Crystal, Symmetry, System, Method, Remark, Result
beta-Ga2O3, -, "Ba on the Ga site, tetrahedral Ga site, charge -1, no free-carrier scattering, 1e20 defects/cm³, averaged over directions", r²SCAN + T-matrix and Boltzmann transport, "this method missed its lab check on dopants that give free carriers; the defect's scattering is probably a little low; probably a little high, from the phonon mesh", reduction of the lattice thermal conductivity at 300 K 42 %; added thermal resistivity at 300 K 38 m K/kW
tetragonal HfSiO4, I4_1/amd, "La on the Hf site, charge +1, spin 1, about C1 symmetry, nucleus: Si with 4 O at 1.60 to 1.65 Å, 1.65 Å from the atom with the most spin, mean of 2 alike", HSE06 hybrid DFT, the defect's images may have set the spin's place; the isotropic part lacks core polarization, principal ²⁹Si hyperfine value (smallest in size) 11.6 MHz; principal ²⁹Si hyperfine value (middle in size) 12.8 MHz; principal ²⁹Si hyperfine value (largest in size) 13.2 MHz